[PBE0] trigonal Hf2 O6 Th1 [P-31m]: volume = 14.1 Å³/atom